Calculations on a 4-atom Pd cluster on CH3-terminated Si(111), with one CH3 per top-layer Si atom (non-reacted adsorption configuration) with HSE06+D3(BJ)//r²SCAN+rVV10 (remark: the same calculation in r2SCAN+rVV10 missed its lab check; a much lower form may have been missed; rests on an intact structure that is metastable against reacting with the surface; the flat form isn't level) yield an energy of the heaped or upright form less the flat-lying form of -1.21 eV.